Simulation summary

(001)-(2×1) surface of Si, clean away from the reaction site, reaction Br* + H* → HBr(g) (recombinative desorption) at the two atoms of one dimer (Ge-Br and Ge-H), 2.36 nm² cell by r2SCAN+rVV10 -> zero-point vibrational contribution to the energy of reaction to the separated products -0.07 eV
Si(100)-(2×1), with one H on each dimer atom, etch step (*Si)2(*SiH)SiH + HCl(g) → (*Si)2SiHCl + *SiH2 (HCl breaking the Si-Si dimer bond; doped with As; As in place of a subsurface Si, two bonds from the site), 1.18 nm² cell by r2SCAN+rVV10 (remark: a state is metallic, and so sensitive to the k-mesh; for very heavy doping, and the dopant's effect is uncertain by about 0.1 eV) -> ZPE correction to the reaction energy (separated reactants → product) 0.07 eV